Calculated properties

According to r2SCAN, D0a NbPt3 (+1% equibiaxial strain in (100)) has a largest Pt–ligand distance in the first coordination shell of 2.879 Å and an ε⊥ (normal to the (100) plane) of -0.852 %.